Calculated properties

When Ba2CaCuSr (space group P4/mmm, no. 123) is calculated with DFT-PBEsol, the basal-plane resistivity scaling figure of merit (ρ0λ) is 35.28 10⁻¹⁶ Ω m², the out-of-plane (c-axis) ρλ product is 27.93 10⁻¹⁶ Ω m², the VRH Poisson's ratio is 0.268, the longitudinal wave velocity of the polycrystalline aggregate is 2.880 km s⁻¹, the S-wave velocity of the polycrystalline material is 1.622 km s⁻¹ and the Debye characteristic temperature from elastic data is 151.0 K. We ran DFT (r2SCAN) on R-diniobium pentoxide (space group C2/m, no. 12) (under uniaxial strain of -3% in the [001] direction) (remark: without LO-TO splitting) and found that its ω_max(Γ) is 817 cm^-1. In experiments on unstrained Nb2O5 (N, C2/m), the highest zone-centre phonon is 995 cm⁻¹ (298 K). When CsRb2InBr3Cl (space group Pm) is calculated with DFT (r2SCAN), the highest phonon frequency at q = 0 for the cell used in the calculation is 136.3 cm^-1 and the formation energy referenced to the P2/m phases of CsRb2InBr4 and CsRb2InCl4 is 4.700 meV per atom. When Br2Cl4STl2 (space group I4/mmm, no. 139) is calculated with hybrid DFT (HSE06), the highest phonon frequency at q = 0 for the cell used in the calculation is 336.9 cm^-1. When As2La3Te (space group Immm, no. 71) is calculated with DFT-PBEsol (remark: without LO-TO splitting), the ω_max(Γ) is 176 cm^-1. We ran DFT (r2SCAN) on Al6Ga3Hf2Zr (space group Fmmm, no. 69) and found that its average volume per atom is 17 Å3/atom. We ran hybrid DFT (HSE06) on CuIrTi (space group Cmcm, no. 63) and found that its DOS near EF (about ±0.2 eV) is 0.517 states/eV per atom. When AgN2SiTi4 (space group P-6m2, no. 187) is calculated with PET-OMat-S (machine-learned potential), the average volume per atom is 13 Å3/atom. We ran HISS on AlAs2In2N (space group I-4m2, no. 119) and found that its calculated bandgap is 0.5 eV. When NPdV2 (space group P63/mmc, no. 194) is calculated with DFT (r2SCAN), the phonon-induced electrical resistivity parallel to the basal plane at 300 K is 20.24 μΩ-cm, the phonon resistivity ρph parallel to c at T = 300 K is 23.73 μΩ-cm, the λep is 0.415 and the conduction-electron mean free path at 300 K is 4.817 nm. When Ir2ZnZr (space group P4/mmm, no. 123) (-0.75% isotropic strain within the (110) plane) is calculated with hybrid DFT (HSE06), the average volume per atom is 15 Å3/atom. We ran DFT (r2SCAN) on BeHgZnS3 (space group Imm2) (+1.5% biaxial strain in the (100) plane) and found that its average volume per atom is 20 Å3/atom.